First-principles data

When CsH2I (space group Pmmn, #59) is calculated with SCAN+rVV10, the conduction-band effective mass is 1.15 m_0. When HgPbS2 (space group Cm) is calculated with DFT (r2SCAN) (remark: doubtful), the conduction-band effective mass is 0.63 m_0. When CaSnP2 (space group I-42d) is calculated with DFT (r2SCAN), the conduction-band effective mass is 0.68 m_0. When NaAgHgGeSSe3 (space group P1, #1) is calculated with DFT (LDA) (remark: doubtful: the gap is so narrow that the bands may be inverted), the conduction-band effective mass is 0.10 m_0. We ran DFT (r2SCAN) on FrScTe2 (space group P6_3/mmc, #194) and found that its conduction-band effective mass is 0.60 m_0. When Mg2Cd2Hg2Te3S3 (space group C2, #5) is calculated with DFT (PBEsol), the conduction-band effective mass is 0.08 m_0. When LuGaAl2Se6 (space group R3m, #160) is calculated with AK13, the conduction-band effective mass is 0.34 m_0. When Cs2K2H3Br (space group Pmmm, #47) is calculated with DFT (r2SCAN), the conduction-band effective mass is 0.81 m_0. We ran mBJ on ScNaTe2 (space group P-3m1, #164) and found that its conduction-band effective mass is 0.88 m_0. When MgGeS3 (space group R-3, #148) is calculated with hybrid DFT (HSE06), the conduction-band effective mass is 0.52 m_0. We ran r2SCAN+D4 on dicopper trioxide (space group Fdd2, #43) and found that its conduction-band effective mass is 1.14 m_0. We ran MS-B86bl on CaCdPH (space group P6_3mc, #186) and found that its conduction-band effective mass is 0.46 m_0. We ran DFT (PBEsol) on In3GaGe4O14 (space group R-3m, #166) and found that its conduction-band effective mass is 0.19 m_0. We ran DFT (r2SCAN) on LaNbSe4 (space group I4_1/a, #88) and found that its conduction-band effective mass is 1.49 m_0. We ran HSE06+D3(BJ) on BaSrTeBr2 (space group P2/m, #10) and found that its conduction-band effective mass is 0.52 m_0. We ran DFT (r2SCAN) on In6GaP7 (space group R3m) and found that its conduction-band effective mass is 0.10 m_0. When Cs2SrI3Cl (space group Immm, #71) is calculated with DFT (r2SCAN), the conduction-band effective mass is 0.36 m_0. We ran rVV10 on CaThI4Br2 (space group C2, #5) and found that its conduction-band effective mass is 1.22 m_0. When MgCd4Te5 (space group Imm2) is calculated with DFT (r2SCAN), the conduction-band effective mass is 0.12 m_0. We ran DFT (r2SCAN) on MgCd2As2 (space group P-3m1, #164) (remark: doubtful) and found that its conduction-band effective mass is 0.04 m_0. We ran DFT (PBEsol) on LiGeP (space group R3m, #160) and found that its conduction-band effective mass is 0.26 m_0. We ran AK13 on Rb3NaCuI5 (space group Imm2, #44) and found that its conduction-band effective mass is 0.73 m_0. We ran DFT (r2SCAN) on Y2O2ClBr (space group P4mm, #99) and found that its conduction-band effective mass is 0.72 m_0. We ran DFT (PBEsol) on NaAsS2 (space group C2/c, #15) and found that its conduction-band effective mass is 0.35 m_0. When Ag2TiCl6 (space group R-3, #148) is calculated with DFT (PBEsol) (remark: doubtful), the conduction-band effective mass is 1.67 m_0. When Li2Ga2S3Se (space group C2, #5) is calculated with r2SCAN+D3(BJ)-ATM, the conduction-band effective mass is 0.35 m_0. We ran LAK on MgAl2Te4 (space group I-4, #82) (remark: doubtful) and found that its conduction-band effective mass is 0.53 m_0. When Rb2InLuS4 (space group P2/m, #10) is calculated with DFT (r2SCAN), the conduction-band effective mass is 0.40 m_0. We ran DFT (r2SCAN) on Al2TeSSe (space group Cc, #9) (remark: doubtful) and found that its conduction-band effective mass is 0.48 m_0. We ran DFT (PBEsol) on In2Sc2AlN5 (space group R3m, #160) and found that its conduction-band effective mass is 0.40 m_0. We ran DFT (r2SCAN) on PbZnS2 (space group R-3m, #166) and found that its conduction-band effective mass is 0.22 m_0. When CaBi2S4 (space group R-3m, #166) is calculated with r2SCAN+rVV10, the conduction-band effective mass is 0.31 m_0.